DFT results

According to AM05, a neutral vacant calcium site (VCa) in perovskite CaCsH3 (Pm-3m) (40-atom host supercell) has a computed largest energy gap near the Fermi level of 2.753 eV and a computed E_LUMO − E_HOMO of 0.000 eV.
According to HSE06, Ga5TiIn3Sb9 (P1) (two solute atoms near each other) has a computed largest energy gap near the Fermi level of 0.933 eV, a computed E_LUMO − E_HOMO of 0.933 eV, a net spin magnetization integrated over the cell of 2 μ_B, a maximum local spin moment of 0.991 μ_B and a defect pairing energy (negative when pairing is favourable) of 0.008 eV.
According to r²SCAN, AlGaCu2S2Se2 (C2) has an a-axis length of 7.704 Å, a lattice parameter b of 10.79 Å and a c-axis lattice parameter of 5.437 Å.
At the GGA-PBEsol level, a neutral vacant palladium site (VPd) (next to 4 Mg, 4 Pd and 4 Pt) in Pd3PtMg2 (Cmmm) (36-atom host supercell) shows a density of states within about 0.4 eV of the Fermi energy of 0.512 states/eV per atom.
At the MACE-MPA-0 (machine-learned potential) level, Ta substituting for Zr in ZrTiVN3 (P3m1) (1 in 4) (remark: doubtful: the cells may differ in a second way, such as a distortion that only some of them made, so their differences needn't come from the stated change) shows an energy of substitution of 1.07 eV.
At the r2SCAN+rVV10+SOC level, a neutral Pd-on-Pt antisite (12-fold site) in Pt2PdAl (Fmmm) (32-atom cell) shows a density of states within about 0.4 eV of the Fermi energy of 0.537 states/eV per atom.
According to r²SCAN, a neutral K-on-Ca antisite in K2CaSnO4 (P2/m) (32-atom cell) has a net spin magnetization integrated over the cell of 1 μ_B and a maximum local spin moment of 0.175 μ_B.
According to HLE16, the (010) surface of Ca4SrO5 (C2/m) (d_slab = 5.1 Å) has a computed energy gap of 2.33 eV.
According to r²SCAN, a neutral vacant chromium site (VCr) in Pt3Cr (I4/mmm) (32-atom cell, Cr-rich growth conditions) (remark: doubtful: it includes the strain energy of another functional's geometry) has a formation enthalpy of 2.24 eV.
At the PET-OMat-S (machine-learned potential) level, a neutral vacant zinc site (VZn) (next to 2 Pt and 1 Zn) in Zn3PtY2 (Pmm2) (relative to the pure elements, supercell of 24 atoms) shows a formation enthalpy of 1.07 eV.
At the HSE06 level, Ti3Si5C8 (Cm) shows a computed largest energy gap near the Fermi level of 2.081 eV and a computed E_LUMO − E_HOMO of 2.081 eV.
At the GGA-PBEsol level, Ni2RuW (I-4m2) shows a lowest zone-center optical phonon frequency (negative if imaginary) of 150.4 1/cm.